First-principles data

Li2SiB3 (R-3m) / DFT (r2SCAN) / density: 1.67 g/cm³ / energy above competing phases: 33 meV/atom / cohesive energy: 4.62 eV/atom
Zr<sub>7</sub>WB<sub>16</sub> (P6/mmm, hexagonal) / DFT (LDA) / density: 7.13 g/cm³ / energy above competing phases: 21 meV/atom / states at Fermi level: 0.19 per eV per atom
K<sub>2</sub>BaO<sub>2</sub> (R-3m, rhombohedral) / r2SCAN+D4 / density: 3.54 g/cm³ / energy above competing phases: 69 meV/atom
MoGaGe (Pnma, orthorhombic) / DFT (r2SCAN) / density: 8.29 g/cm³ / energy above competing phases: 167 meV/atom / cohesive energy: 4.11 eV/atom / states at Fermi level: 0.70 per eV per atom
Cu<sub>3</sub>Ti<sub>2</sub>TaO<sub>8</sub> (C2/m, monoclinic) / DFT (r2SCAN) / density: 5.57 g/cm³ / cohesive energy: 5.93 eV/atom
Ca<sub>3</sub>Ta<sub>4</sub>O<sub>12</sub>F<sub>2</sub> (R-3m, rhombohedral) / DFT (r2SCAN) / density: 6.30 g/cm³ / energy above competing phases: 21 meV/atom / cohesive energy: 6.93 eV/atom
RbAsS6 (No. 11) / r2SCAN+rVV10 / density: 2.72 g/cm³ / energy above competing phases: 38 meV/atom / cohesive energy: 3.16 eV/atom
Ba<sub>2</sub>Sc<sub>8</sub>Mg<sub>6</sub>Zr<sub>8</sub>PdC<sub>11</sub> (R-3m, rhombohedral) / DFT (r2SCAN) / density: 4.28 g/cm³ / energy above competing phases: 39 meV/atom / cohesive energy: 5.63 eV/atom / states at Fermi level: 0.44 per eV per atom
Sr<sub>5</sub>In<sub>2</sub>Al<sub>3</sub>Sn (P-6m2, hexagonal) / DFT (r2SCAN) / density: 4.37 g/cm³ / energy above competing phases: 17 meV/atom / cohesive energy: 3.02 eV/atom / states at Fermi level: 0.38 per eV per atom
Ti<sub>3</sub>V<sub>2</sub>Re<sub>4</sub>Pd (P4/mmm, tetragonal) / DFT (r2SCAN) / density: 12.51 g/cm³ / energy above competing phases: 44 meV/atom / cohesive energy: 6.24 eV/atom / states at Fermi level: 0.44 per eV per atom
KHf<sub>2</sub>N<sub>3</sub> (P6<sub>3</sub>/mmc, hexagonal) / DFT (r2SCAN) / density: 8.75 g/cm³ / energy above competing phases: -135 meV/atom / cohesive energy: 6.27 eV/atom
Sr<sub>3</sub>MgZrO<sub>6</sub> (R-3c, rhombohedral) / DFT (r2SCAN) / density: 4.92 g/cm³ / energy above competing phases: 95 meV/atom / cohesive energy: 5.87 eV/atom